First-principles data

compound; system; method; remark; temperature of full disorder by a learned potential's cluster expansion [K]
A-site-ordered perovskite Cu₃Mn₄ThO₁₂; pair: Cu Mn; PET-OMATPES, in a cluster expansion on structures that the potential relaxed and DFT didn't; or higher; 4000